Computed values

BaSrPo2 (space group P4/mmm)
functional: PET-MAD-S 1.6 (machine-learned potential)
atomic volume: 43 Å3/atom

TaW2Mo2 (space group R-3m)
functional: r2SCAN+SOC
atomic volume: 16 Å3/atom

Zr2TiVN4 (space group R3m)
functional: r2SCAN+D3(BJ)-ATM
atomic volume: 10 Å3/atom

Tl₂PtCl₅Br (space group I4mm)
functional: r²SCAN
atomic volume: 27 Å3/atom

Sc4CNS2 (space group P2/m)
functional: PET-OMAD-S (machine-learned potential)
atomic volume: 14 Å3/atom

Pd<sub>8</sub>TeS (space group No. 81)
functional: rev-vdW-DF2
atomic volume: 16 Å3/atom

Ni4Bi2Sb2AsP3 (space group P1)
functional: PBEsol
atomic volume: 17 Å3/atom

MgYPd4SnPb (space group C2/m)
functional: PBEsol
atomic volume: 18 Å3/atom